DFT results

- ZrTa7 (space group P4/mmm): MACE-MPA-0 (machine-learned potential) elastic stiffness coefficient c44 34.85 GPa, Hill-averaged Poisson ratio 0.424, polycrystalline longitudinal elastic wave velocity vl 3.682 km s⁻¹, speed of sound (shear waves, polycrystal) 1.335 km s⁻¹, θD from the mean sound velocity 169.9 K
- GaO₆Y₃ (space group R3): CHGNet 0.3.0 (machine-learned potential) elastic stiffness coefficient c44 39.29 GPa, Hill-averaged Poisson ratio 0.356, polycrystalline longitudinal elastic wave velocity vl 6.010 km s⁻¹, speed of sound (shear waves, polycrystal) 2.838 km s⁻¹, θD from the mean sound velocity 399.2 K
- H₅InRb₂ (space group P4/mmm), cell parameters taken from K₂InH₅: PET-OMAD-S (machine-learned potential) elastic stiffness coefficient c44 19.41 GPa, Hill-averaged Poisson ratio 0.240, polycrystalline longitudinal elastic wave velocity vl 3.467 km s⁻¹, speed of sound (shear waves, polycrystal) 2.028 km s⁻¹, θD from the mean sound velocity 259.5 K
- Pb₂SnTe₄Zn (space group P4/mmm): PET-MAD-S 1.6 (machine-learned potential) elastic stiffness coefficient c44 11.11 GPa, Hill-averaged Poisson ratio 0.278, polycrystalline longitudinal elastic wave velocity vl 3.074 km s⁻¹, speed of sound (shear waves, polycrystal) 1.704 km s⁻¹, θD from the mean sound velocity 178.2 K
- PdPt₅ (space group P4/mmm): EAM (force field) elastic stiffness coefficient c44 78.91 GPa, Hill-averaged Poisson ratio 0.394, polycrystalline longitudinal elastic wave velocity vl 4.247 km s⁻¹, speed of sound (shear waves, polycrystal) 1.780 km s⁻¹, θD from the mean sound velocity 243.2 K
- Mn₃Zr₅ (space group P4/mmm): PET-OMat-S (machine-learned potential) elastic stiffness coefficient c44 6.46 GPa, Hill-averaged Poisson ratio 0.407
- AgBi₆Co (space group R3̄), cell parameters taken from CoAgSn₆: PET-OMat-S (machine-learned potential) elastic stiffness coefficient c44 21.24 GPa, Hill-averaged Poisson ratio 0.445, polycrystalline longitudinal elastic wave velocity vl 3.062 km s⁻¹, speed of sound (shear waves, polycrystal) 0.963 km s⁻¹, θD from the mean sound velocity 112.0 K
- Nb₆V (space group R3̄): PET-OMAD-S (machine-learned potential) elastic stiffness coefficient c44 30.93 GPa, Hill-averaged Poisson ratio 0.433, polycrystalline longitudinal elastic wave velocity vl 4.548 km s⁻¹, speed of sound (shear waves, polycrystal) 1.565 km s⁻¹, θD from the mean sound velocity 206.3 K
- Mn₃PdSn₄Y₂ (space group P4̄m2): PET-OMat-S (machine-learned potential) elastic stiffness coefficient c44 13.98 GPa, Hill-averaged Poisson ratio 0.394, polycrystalline longitudinal elastic wave velocity vl 3.405 km s⁻¹, speed of sound (shear waves, polycrystal) 1.426 km s⁻¹, θD from the mean sound velocity 171.4 K
- GaIn₂PSb₂ (space group I4̄m2): MACE-MPA-0 (machine-learned potential) elastic stiffness coefficient c44 31.58 GPa, Hill-averaged Poisson ratio 0.306, calculated Vickers hardness (empirical relation) 3.348 GPa, polycrystalline longitudinal elastic wave velocity vl 3.909 km s⁻¹, speed of sound (shear waves, polycrystal) 2.068 km s⁻¹, θD from the mean sound velocity 219.9 K
- PRu₂SiSr (space group I4mm): PET-OMat-S (machine-learned potential) elastic stiffness coefficient c44 60.99 GPa, Hill-averaged Poisson ratio 0.174, polycrystalline longitudinal elastic wave velocity vl 5.130 km s⁻¹, speed of sound (shear waves, polycrystal) 3.223 km s⁻¹, θD from the mean sound velocity 401.4 K
- Au3Mg4 (space group I4/mmm): PET-OMat-S (machine-learned potential) elastic stiffness coefficient c44 30.38 GPa, Hill-averaged Poisson ratio 0.344
- Fe₂Ni₅W (space group I4/mmm): PET-OMat-S (machine-learned potential) elastic stiffness coefficient c44 129.5 GPa, Hill-averaged Poisson ratio 0.305, polycrystalline longitudinal elastic wave velocity vl 5.463 km s⁻¹, speed of sound (shear waves, polycrystal) 2.892 km s⁻¹, θD from the mean sound velocity 424.9 K
- Sr4CuAuBi2 (space group P4/mmm): PBEsol elastic stiffness coefficient c44 19.00 GPa, Hill-averaged Poisson ratio 0.256, polycrystalline longitudinal elastic wave velocity vl 3.108 km s⁻¹, speed of sound (shear waves, polycrystal) 1.781 km s⁻¹, θD from the mean sound velocity 189.1 K
- MgAg2SiTe4 (space group I-42m): PET-OMAD-S (machine-learned potential) elastic stiffness coefficient c44 18.75 GPa, Hill-averaged Poisson ratio 0.339, polycrystalline longitudinal elastic wave velocity vl 3.500 km s⁻¹, speed of sound (shear waves, polycrystal) 1.728 km s⁻¹, θD from the mean sound velocity 184.6 K
- Pt₃RuSi₄Sr₂ (space group P4̄m2): PET-OMat-S (machine-learned potential) elastic stiffness coefficient c44 60.81 GPa, Hill-averaged Poisson ratio 0.302, polycrystalline longitudinal elastic wave velocity vl 4.576 km s⁻¹, speed of sound (shear waves, polycrystal) 2.437 km s⁻¹, θD from the mean sound velocity 307.5 K